Calculated properties

r²SCAN+rVV10 gives one H2 molecule in SiO$_{2}$ (amorphous, low density) (guest stationary in the most stable position of one cell, its centre 3.11 Å from the nearest atom of the empty glass, nearest guest–host pair H–O at 2.77 Å) (remark: the glass is a bond-switching model) a harmonic wavenumber of the guest with the glass held still (highest mode) of 4360 cm-1, a harmonic wavenumber of the guest with the glass held still (2nd highest mode) of 230 cm-1, a harmonic wavenumber of the guest with the glass held still (3rd highest mode) of 210 cm-1 and a harmonic wavenumber of the guest with the glass held still (4th highest mode) of 170 cm-1. r²SCAN+rVV10 with PBEsol's Born charges and ε∞ predicts that RP-phase Ca$_{2}$HfO$_{4}$ ((001) film at +2% biaxial strain, space group Pbca, the ideal Ruddlesden-Popper cell's axes a ≤ b, single domain at 0 K and fixed strain) (remark: not checked against measurements) has a mean static permittivity of 19.6, a static permittivity normal to the film of 12.8, a static permittivity along a of 23.0, a static permittivity along b of 23.0 and a static permittivity along c of 12.8. r²SCAN+rVV10 on r²SCAN geometries predicts that cleavage through a sheet of La on Al sites in the (111) plane of Al (Fm-3m) (3.63 La per nm² or 1 per 4 primitive cells of the plane, neutral cell, cut between atomic planes 2.30 Å apart) (remark: not checked against measurements; the guests by themselves already part the crystal) has a relaxed work of separation (both faces together) of 1.292 J/m². ωB97M-V/SMD//B3LYP-D4 predicts that hydrolysis of the Ge–Si bond in the SiGe cluster model GeH(SiH$_{3}$)$_{2}$-SiH$_{3}$ by H2O in aqueous solution (3 additional explicit water molecules, pure water, direct pathway without an adduct) (remark: this method missed its lab check; the change with temperature is unreliable; ωB97M-V's barriers for Ge and SiGe are far above those from measured etch rates) has a Gibbs energy barrier at 80 °C (largest rise from the reactants or any minimum reached first) of 209.5 kJ/mol, a log10 of the Eyring rate per bond in s⁻¹ (80 °C, in pure water) of -18.1, a Gibbs energy barrier at 160 °C (largest rise from the reactants or any minimum reached first) of 221.9 kJ/mol and a log10 of the Eyring rate per bond in s⁻¹ (160 °C, in pure water) of -13.8. DFT (LDA) predicts that Y-substituted polar orthorhombic Hf$_{0.5}$Zr$_{0.5}$O$_{2}$ with Y on 6.25% of cation sites and 1.56% of the O sites vacant to compensate it ((111) film, -2% biaxial strain, Hf$_{15}$Zr$_{15}$Y$_{2}$O$_{63}$ SQS cell, homogeneous polarization switching with polar and spacer layers interchanged) (remark: not checked against measurements) has a switching barrier of 39.6 meV per formula unit, an energy of the reversed state relative to the start, with the dopants left in place of 21.1 meV per formula unit and a spontaneous polarization (half the charge switched along c) of 54.9 μC/cm². r²SCAN+rVV10 predicts that the reaction Si-C + H2S → Si-SH + H-C of one molecule with one Si-C bond in hydrogenated amorphous silicon carbonitride (SiCN:H) with 39% H (modelled as Si36N22C28H54) (at one 1.92 Å bond picked for a low transition state, with the attacked Si bonded to 2 N and 2 C, and the leaving C to 1 H and 3 Si at angles of 93°, 102° and 146° to the bond) (remark: the glass is a bond-switching model; a higher saddle may lie on the way) has a theoretical gap of the cell at Γ (at the transition state) of 2.83 eV. PBEsol + harmonic transition-state theory on rescaled r²SCAN geometries and vibrations predicts that B migration by the interstitial mechanism in Ti2AlC (P63/mmc) (in the fastest direction, within the (001) plane, under 1 bar each of B2H6 and H2, as if the solution stayed dilute and no compound formed) (remark: not checked against measurements; beyond the dilute limit, so only a formal value) has a log10 of the permeability in atoms/(m s) (100 °C) of 12.0, a log10 of the permeability in atoms/(m s) (400 °C) of 19.1 and a log10 of the permeability in atoms/(m s) (800 °C) of 22.5. DFT-r2SCAN predicts that an O atom (bonded to 2 In and 2 Zn; 3.04 Å from the defect) at an O vacancy holding two H (charge 0; as two H on metals; the missing O was bonded to 2 In and 2 Ga; nearest metals Ga at 1.7 Å, Ga at 2.2 Å, In at 2.4 Å, In at 2.4 Å and Zn at 3.6 Å) in amorphous In-Ga-Zn oxide (In:Ga:Zn = 4:2:3) (remark: such values missed their lab check; a learned potential made the glass) has a quadrupole coupling C_Q of ¹⁷O of -1.74 MHz and a field-gradient asymmetry η of 0.40.